| Crystal | Theory | Interfacial spacing d [Å] |
|---|---|---|
| Ba(110)/Mo2C(101) interface | r2SCAN+rVV10 | 2.24 |
| Al(111)/corundum-type Al2O3(0001) interface | r2SCAN+rVV10 | 2.19 |
| CuAu(101) on Ta2O5(100) (B-type pentoxide structure) | r2SCAN+rVV10 | 2.11 |
| Au(111) on MgF2(110) (rutile structure) | r2SCAN+rVV10 | 2.42 |
| Au(001) on AlF3(01−12) (rhombohedral trifluoride structure) | r2SCAN+rVV10 | 2.00 |
| Pt(111) on LiYF4(101) (scheelite structure) | r2SCAN+rVV10 | 2.28 |
| In(101) on AlF3(11−20) (rhombohedral trifluoride structure) | r2SCAN+rVV10 | 2.96 |
| Cu(111)/Cu2O(111) interface | r2SCAN+rVV10 | 1.67 |
| Be(0001)/La2O3(0001) interface | r2SCAN+rVV10 | 2.22 |
| W(110) on SrO(001) (rock salt structure) | r2SCAN+rVV10 | 2.38 |
| Cu(001)/LiYF4(112) interface | r2SCAN+rVV10 | 2.05 |
| Ru(0001)/rock salt-type TaN(110) interface | r2SCAN+rVV10 | 2.04 |
| RuAl(110) on HfO2(001) (tetragonal zirconia structure) | r2SCAN+rVV10 | 1.71 |
| Zn(0001)/Y2Si2O7(110) interface | r2SCAN+rVV10 | 2.41 |
| Mo(110)/LiNbO3(11−20) interface | r2SCAN+rVV10 | 1.42 |
| Rh(001) on LaScO3(001) (orthorhombic perovskite structure) | r2SCAN+rVV10 | 1.63 |
| Ni(111) on ZrO2(001) (tetragonal zirconia structure) | r2SCAN+rVV10 | 1.68 |
| Ru(0001)/Sb2O3(100) interface | r2SCAN+rVV10 | 2.16 |
| Cu(001)/Zr-terminated SrZrO3(010) interface | r2SCAN+rVV10 | 1.90 |
| Au(111)/corundum-type Al2O3(01−12) interface | r2SCAN+rVV10 | 2.36 |
| Pd(001)/ZnTiO3(10−14) interface | r2SCAN+rVV10 | 1.54 |
| Ir(111) on SnO2(110) (rutile structure) | r2SCAN+rVV10 | 1.86 |
| Cu(111)/MgO(001) interface | r2SCAN+rVV10 | 2.55 |
| Ni(111)/LaOBr(001) interface | r2SCAN+rVV10 | 2.38 |
| Al(001) on AlF3(11−20) (rhombohedral trifluoride structure) | r2SCAN+rVV10 | 3.00 |
| Mo(110)/MgAl2O4(001) interface | r2SCAN+rVV10 | 2.32 |
| K(110)/Si-terminated La2SiO5(010) interface | r2SCAN+rVV10 | 1.63 |
| Ni(111)/BeAl2O4(101) interface | r2SCAN+rVV10 | 1.44 |
| Ru(0001)/polar orthorhombic hafnia-type ZrO2(100) interface | r2SCAN+rVV10 | 1.68 |
| Cu(001)/tetragonal zirconia-type ZrO2(001) interface | r2SCAN+rVV10 | 1.79 |
| Rh(001)/baddeleyite-type ZrO2(−111) interface | r2SCAN+rVV10 | 1.52 |
| Tl(0001)/Hf-terminated SrHfO3(010) interface | r2SCAN+rVV10 | 2.64 |